Computed values

We ran rVV10 on Mo2SeTe3 [Pm] (remark: without LO-TO splitting) and found that its highest-frequency Γ mode without LO–TO splitting is 292 cm^-1.